DFT-PBEsol gives AgSn₂Sb₃ [Cc, monoclinic] a ⟨d⟩ from the Sb site to its 4 NNs of 2.795 Å.
DFT (r2SCAN) predicts that GaAl₅Sb₅As [Cm, monoclinic] has a ⟨d⟩ from the Sb site to its 4 NNs of 2.661 Å.